Th5Sc3 (P4/mmm)
functional: r2SCAN meta-GGA
shear modulus of elasticity: 29 GPa
elastic modulus: 73 GPa

Sr2Pd3Sb4 (I4/mmm)
functional: r2SCAN meta-GGA
shear modulus of elasticity: 23 GPa
elastic modulus: 60 GPa

LaNiO2(O2) (P-1)
functional: r2SCAN+U
shear modulus of elasticity: 45 GPa
elastic modulus: 119 GPa

Hf5VSi4 (P4/m)
functional: r2SCAN meta-GGA
shear modulus of elasticity: 110 GPa
elastic modulus: 265 GPa